Formula; Space group; System; Functional; Remark; Surface energy γ [J/m^2]
LiBaCaNbO5 (101); P4/nmm; -; r²SCAN; -; 0.56
LaOF; Pnma; (100) surface; r²SCAN; -; 0.78
CsTl3F4 (114); P4/nmm; -; r2SCAN+rVV10; -; 0.21
TlBa2Ga3Te2Se6; P2/m; (010) surface; r²SCAN; -; 0.37
Ta2HgC (10-10); P63/mmc; -; r2SCAN+rVV10; -; 2.41
Ra2RuH6 (111); Fm-3m; -; r2SCAN+rVV10; -; 0.51
Nb(SeO3)F3 (11-21); P3; -; r2SCAN+rVV10; -; 0.59
Ge3Ir2S3 (3-2-12); R-3; -; r²SCAN; may be polar; 1.11
Sc6Ti21C26 (311); Fm-3m; -; r²SCAN; -; 2.23
SrNi4O8 (01-12); R-3m; -; r2SCAN+U; -; 0.87
Li4Cu2SbAsS8; P1; (110) surface; r²SCAN; -; 0.25
Mg3Mo2O9 (100); Pnma; -; r²SCAN; perhaps lowered by a distortion; 0.68